DFT results

- amorphous In-Zn mixed oxide with a molar In-to-Zn ratio of 5:1, Zn atom (bonded to 4 O at 1.92 to 2.06 Å), defect-free, melt-quenched sample 6: LAK on r²SCAN geometries (remark: such values missed their lab check; a learned potential made the glass) electric quadrupole interaction constant C_Q(⁶⁷Zn) -22.5 MHz
- amorphous In-Zn mixed oxide with a molar In-to-Zn ratio of 2:1, Zn atom (bonded to 4 O at 1.94 to 2.06 Å), defect-free, melt-quenched sample 8: r²SCAN with semicore states (remark: such values missed their lab check; a learned potential made the glass; the sign means little, as η is near 1) electric quadrupole interaction constant C_Q(⁶⁷Zn) 16.8 MHz
- amorphous In-Ga-Zn oxide (In:Ga:Zn = 1:2:1), Zn atom (bonded to 4 O; 1.86 Å from the defect) at an O vacancy (charge 0; the missing O was bonded to 1 In and 2 Zn; nearest metals Zn at 1.6 Å, In at 1.6 Å, Zn at 1.9 Å, Ga at 3.4 Å and Ga at 3.6 Å): HSE06 on r²SCAN geometries (remark: such values missed their lab check; a learned potential made the glass) electric quadrupole interaction constant C_Q(⁶⁷Zn) -22.7 MHz
- amorphous In-Ga-Zn oxide (In:Ga:Zn = 1:3:6), Zn atom (bonded to 4 O; to 5 O without the defect; 2.60 Å from the defect) at an O vacancy holding two H (charge +2; as one H on metal and a hydroxyl; the missing O was bonded to 1 Ga and 3 Zn; nearest metals Ga at 1.6 Å, Zn at 2.1 Å, Zn at 2.1 Å, Zn at 2.6 Å and In at 3.4 Å): LAK on r²SCAN geometries (remark: such values missed their lab check; a learned potential made the glass) electric quadrupole interaction constant C_Q(⁶⁷Zn) 15.3 MHz
- amorphous In-Zn mixed oxide with a molar In-to-Zn ratio of 1:3, Zn atom (bonded to 4 O; 3.43 Å from the defect) at an O vacancy with one H 3.4 Å away (charge -1; as H on metal; the missing O was bonded to 3 In and 1 Zn; the metals nearest to the vacant site are In at 1.7 Å, Zn at 2.0 Å, Zn at 2.2 Å, Zn at 2.7 Å and Zn at 3.0 Å): LAK on r²SCAN geometries (remark: such values missed their lab check; a learned potential made the glass; it may ionize in a larger cell; metals trap two of the electrons, and in HSE06 such forms are almost never as stable as charge +1) electric quadrupole interaction constant C_Q(⁶⁷Zn) -8.7 MHz
- amorphous InGaZnO_x (In/Ga/Zn molar ratio 3/2/1), Zn atom (bonded to 5 O; 3.54 Å from the defect) at an O vacancy holding one H (charge +1; as H on metal; the missing O was bonded to 1 In and 2 Ga; nearest metals Ga at 1.7 Å, Ga at 2.1 Å, In at 2.5 Å, Ga at 3.0 Å and Zn at 3.6 Å): DFT (r2SCAN) (remark: such values missed their lab check; a learned potential made the glass) electric quadrupole interaction constant C_Q(⁶⁷Zn) 26.0 MHz, quadrupolar asymmetry parameter ηQ 0.68
- amorphous Ga-Zn oxide (Ga:Zn = 1:2), Zn atom (bonded to 4 O at 1.93 to 2.06 Å), defect-free, quenched sample 4: LAK on r²SCAN geometries (remark: such values missed their lab check; a learned potential made the glass; the sign means little, as η is near 1) electric quadrupole interaction constant C_Q(⁶⁷Zn) -17.5 MHz
- amorphous InGaZnO_x (In/Ga/Zn molar ratio 1/3/2), Zn atom (bonded to 3 O; 3.19 Å from the defect) at an O vacancy (charge 0; the missing O was bonded to 2 In, 1 Ga and 1 Zn; nearest metals In at 1.8 Å, Zn at 1.9 Å, In at 2.3 Å, Zn at 3.2 Å and Ga at 3.2 Å): HSE06 on r²SCAN geometries (remark: such values missed their lab check; a learned potential made the glass; includes a lasting rearrangement of the glass; the sign means little, as η is near 1) electric quadrupole interaction constant C_Q(⁶⁷Zn) 49.3 MHz